Calculated properties

hexagonal Sn<sub>3</sub>PtRu<sub>2</sub>Mg<sub>3</sub>(10-10) (P-62m), 12.9 Å thick; HSE06 (remark: doubtful: it includes the strain energy of another functional's geometry); E<sub>surf</sub>: 1.1 J/m^2
triclinic ordered Cd<sub>0.6</sub>Hg<sub>0.4</sub>S<sub>0.2</sub>Te<sub>0.8</sub>(010) (P1), 4.5 Å thick; HSE06; E<sub>surf</sub>: 0.1 J/m^2
Cs2MoOBr5 (I4mm), (100) surface, 11.2 Å film; r2SCAN; E<sub>surf</sub>: 0.1 J/m^2
tetragonal GaAu<sub>2</sub>MgBa(100) (I-4m2), 8.9 Å thick; HSE06 (remark: doubtful: it includes the strain energy of another functional's geometry); E<sub>surf</sub>: 0.7 J/m^2
ThZn4 (I4/mmm), (100) surface, 8.4 Å film; PET-OMat-S (machine-learned potential); E<sub>surf</sub>: 1.2 J/m^2
monoclinic AgYCaS<sub>3</sub>(010) (P2<sub>1</sub>/m), 7.8 Å thick; HSEsol (remark: doubtful: it includes the strain energy of another functional's geometry); E<sub>surf</sub>: 0.8 J/m^2
monoclinic In<sub>2</sub>Se(110) (C2/m), 7.8 Å thick; r2SCAN (remark: doubtful: it includes the strain energy of another functional's geometry); E<sub>surf</sub>: 0.2 J/m^2
scheelite-type CrSrO<sub>4</sub>(001), 9.2 Å thick; HSE06; E<sub>surf</sub>: 0.4 J/m^2
Cu2Al (P-3m1), (10-10) surface, 7.1 Å film; EAM (force field) (remark: doubtful: the cells may differ in a second way, such as a distortion that only some of them made, so their differences needn't come from the stated change); E<sub>surf</sub>: 1.4 J/m^2
tetragonal GaZn<sub>2</sub>CaSi(100) (I-4m2), 6.0 Å thick; r2SCAN+SOC; E<sub>surf</sub>: 0.9 J/m^2
hexagonal Zn<sub>2</sub>Cu<sub>7</sub>(10-10) (P-62m), 6.0 Å thick; HSE06 (remark: doubtful: it includes the strain energy of another functional's geometry); E<sub>surf</sub>: 1.2 J/m^2
RuB2 (Pmmn), (110) surface, 7.3 Å film; LDA (remark: doubtful: it includes the strain energy of another functional's geometry); E<sub>surf</sub>: 2.5 J/m^2
hexagonal GaPt<sub>2</sub>La(10-10) (P6<sub>3</sub>/mmc), 15.2 Å thick; PBEsol; E<sub>surf</sub>: 1.7 J/m^2
trigonal Mg<sub>5</sub>SrP<sub>4</sub>(11-20) (P-3m1), 8.4 Å thick; r2SCAN+D3(BJ)-ATM; E<sub>surf</sub>: 1.1 J/m^2
monoclinic IrTi<sub>4</sub>Zr(100) (C2/m), 8.1 Å thick; HSE03 (remark: doubtful: it includes the strain energy of another functional's geometry); E<sub>surf</sub>: 2.4 J/m^2
tetragonal In<sub>2</sub>Hg<sub>2</sub>Sr(100) (I4/mmm), 9.1 Å thick; PBEsol; E<sub>surf</sub>: 0.7 J/m^2
tetragonal Al<sub>2</sub>Pt<sub>3</sub>Nb(101) (P4/mmm), 10.9 Å thick; PBEsol; E<sub>surf</sub>: 2.1 J/m^2
hexagonal BiK<sub>2</sub>Rb(11-20) (P-6m2), 6.2 Å thick; r2SCAN+D4; E<sub>surf</sub>: 0.2 J/m^2
trigonal Al<sub>6</sub>Au<sub>3</sub>Co(11-20) (P3m1), 8.5 Å thick; HSE06 (remark: doubtful: it includes the strain energy of another functional's geometry); E<sub>surf</sub>: 1.2 J/m^2
Cs2PbZn2S4 (C2/m), (010) surface, 6.1 Å film; MACE-MPA-0 (machine-learned potential); E<sub>surf</sub>: 0.4 J/m^2
orthorhombic LiCN(010) (Pnma), 9.1 Å thick; HSE12 (remark: doubtful: it includes the strain energy of another functional's geometry); E<sub>surf</sub>: 0.1 J/m^2
tetragonal ZnCd<sub>2</sub>SeTe<sub>2</sub>(100) (I-4m2), 6.6 Å thick; PET-MAD-S 1.6 (machine-learned potential); E<sub>surf</sub>: 0.4 J/m^2
hexagonal GaRhZr(10-10) (P-62m), 12.5 Å thick; PET-OMat-S (machine-learned potential); E<sub>surf</sub>: 1.7 J/m^2
tetragonal Ba<sub>4</sub>PBiO(100) (I4mm), 7.7 Å thick; LDA (remark: doubtful: it includes the strain energy of another functional's geometry); E<sub>surf</sub>: 0.8 J/m^2